First-principles data

According to r2SCAN+rVV10 shifted to the HSE06 gap, Pb3Bi2Se2S4 in R-3m has an ordinary index n$_o$ at 589 nm (E ⊥ c) of 4.98 and a n (E ∥ c, λ = 589 nm) of 4.54.
At the r2SCAN+rVV10 shifted to the HSE06 gap level, rhombohedral rubidium potassium magnesium bromide (Rb$_3$K$_3$MgBr$_8$) in R-3m shows an ordinary index n$_o$ at 589 nm (E ⊥ c) of 1.63 and a n (E ∥ c, λ = 589 nm) of 1.62.
According to r2SCAN+rVV10 shifted to the HSE06 gap, triclinic C$_{13}$H$_{14}$FIN$_2$ in P-1 has a n (λ = 589 nm, E at 34° to b) of 1.64, a n (λ = 589 nm, E at 56° to b) of 1.80 and a refractive index at 589 nm for light polarized at 30° to a of 2.07.
According to r2SCAN+rVV10 shifted to the HSE06 gap, monoclinic lithium yttrium iodide (LiYI$_3$) in P2$_1$/m has a real part of the refractive index for E ∥ b at 589 nm of 1.85, a refractive index at 589 nm for light polarized at 34° to a of 1.96 and a 589 nm refractive index for polarization 31° off the c-axis of 2.20.
At the r2SCAN+U shifted to the HSE06 gap level, triclinic rubidium sodium manganese fluoride (Rb$_2$NaMn$_3$F$_{12}$) in P-1 shows a refractive index at 589 nm for light polarized at 42° to a of 1.53, a n (λ = 589 nm, E at 19° to b) of 1.55 and a 589 nm refractive index for polarization 42° off the c-axis of 1.56.
At the r2SCAN+rVV10 shifted to the HSE06 gap level, trigonal Cm$_2$TeS$_2$ in P-3m1 shows an ordinary index n$_o$ at 589 nm (E ⊥ c) of 3.05 and a n (E ∥ c, λ = 589 nm) of 3.00.
At the r2SCAN shifted to the HSE06 gap level, trigonal Cs$_2$SeF$_6$ in P-3m1 shows an ordinary index n$_o$ at 589 nm (E ⊥ c) of 1.68 and a n (E ∥ c, λ = 589 nm) of 1.66.
According to r2SCAN+rVV10 shifted to the HSE06 gap, monoclinic GeBr$_2$F$_{10}$ in P2$_1$/c has a real part of the refractive index for E ∥ b at 589 nm of 1.55, a 589 nm refractive index for polarization 6° off the c-axis of 1.59 and a n (λ = 589 nm, E nearly ⊥ bc) of 1.78.
According to r2SCAN shifted to the HSE06 gap, CaGeN2 in Pna21 has an index of refraction along a at a wavelength of 589 nm of 2.24, a real part of the refractive index for E ∥ b at 589 nm of 2.28 and a n (E ∥ c, λ = 589 nm) of 2.22.
At the r2SCAN shifted to the HSE06 gap level, tetragonal Sr$_2$Ti$_2$SbAsOF$_2$ in I4mm shows an ordinary index n$_o$ at 589 nm (E ⊥ c) of 2.38 and a n (E ∥ c, λ = 589 nm) of 3.09.
At the r2SCAN shifted to the HSE06 gap level, TlTa3O6(SeO3)2 in P-3m1 shows an ordinary index n$_o$ at 589 nm (E ⊥ c) of 2.13 and a n (E ∥ c, λ = 589 nm) of 1.95.
At the r2SCAN shifted to the HSE06 gap level, monoclinic barium lanthanum niobium oxide (Ba$_2$LaNbO$_6$) in P2$_1$/c shows a real part of the refractive index for E ∥ b at 589 nm of 2.10, a 589 nm refractive index for polarization 20° off the c-axis of 2.10 and a refractive index at 589 nm for light polarized at 15° to a of 2.12.